Task: estimate the HSE06 result for AgKS (space group Cmcm).
Answer: theoretical smallest direct band-gap energy Eg,dir 3.58 eV and theoretical E_gap with SO coupling 3.11 eV

Task: estimate the r2SCAN result for Sn6CrGe6Te13 (space group R3).
Answer: enthalpy of formation -0.13 eV atom⁻¹

Q: What does r²SCAN+U+rVV10 give for PbFe5H7S12O48 (space group P1)?
A: The net spin moment is 0.07 μB per atom.

Task: estimate the r²SCAN+U result for Sr8Ti7O20(O2)2 (space group P21/c).
Answer: enthalpy of formation -3.25 eV atom⁻¹